Computed values

* CrFeIr$_{2}$ (Pmmm): PBEsol magnetocrystalline anisotropy energy (positive for an easy axis) -0.270 meV per atom, magnetocrystalline anisotropy energy density (positive for an easy axis) -3.404 MJ/m³, orbital moment of the most magnetic element 0.085 Bohr magnetons, ν$_{VRH}$ 0.246, longitudinal sound speed in the polycrystalline material 5.621 km s⁻¹, transverse elastic wave velocity in the polycrystal 3.264 km s⁻¹
* Na$_{2}$ZnSnSe$_{4}$ (I$\bar{4}$2m): SevenNet-0 (machine-learned potential) volume per atom 25.2 A^3/atom
* MoSi$_{2}$ (Cmcm), on the lattice of TiSi2: PBEsol density of states N(E) averaged over approximately E$_{F}$ ± 0.2 eV 0.652 states/eV per atom
* NiCo$_{5}$Al$_{4}$ (P4/mmm), at 5 GPa: PBEsol volume per atom 10.9 A^3/atom
* Cd$_{3}$SbI$_{3}$ (Pm): PBEsol+SOC theoretical bandgap 0.65 eV
* SnTiBr$_{6}$ (Fm$\bar{3}$m): r2SCAN (remark: doubtful) CBM effective mass 2.62 m_e
* CdHgSSe (Ima2): revTPSS (remark: doubtful: it includes the strain energy of another functional's geometry) formation energy -0.33 eV atom⁻¹
* ZrMoSn$_{2}$S$_{8}$ (C2/m), -2.4% uniaxial strain along [100]: PBEsol+DMFT largest screened d-shell local moment in the paramagnetic phase 1.087 Bohr magnetons, largest equal-time local magnetic moment of any d shell 2.013 Bohr magnetons
* ThTeF$_{2}$ (Pmmn): PBEsol theoretical E$_{g}$ (direct) 1.246 eV
* K$_{3}$AlF$_{6}$ (R$\bar{3}$): MS2 theoretical E$_{g}$ (direct) 7.114 eV
* TaHg$_{3}$ (P$\bar{6}$m2): PBEsol K$_{0}$ 112 GPa
* TaRuCoGa (F$\bar{4}$3m), +1% biaxial strain in the (111) plane: LDA (VWN) total magnetic moment per atom 0.19 μ_B/atom